Task: estimate the RPBE//r2SCAN+rVV10 result for the reaction Zr(OCH3)2* + F* + Si(CH3)3(OCH3)(g) → Zr(OCH3)3* + SiF(CH3)3(g) at a top Zr atom (originally bonded to 6 F; already out on the surface, 6.4 Å from its lattice site) on surface-fluorinated monoclinic ZrO₂(1̄11) (F coverage: 18.0 atoms/nm²) (in a rebuilt form of the surface, 1.33 nm² cell) (remark: not checked against measurements; includes a rearrangement of the surface; the surface has many rebuilt forms, and lower ones may exist; the surface is metastable, as it has a lower form).
Answer: energy of reaction for ligand uptake -0.11 eV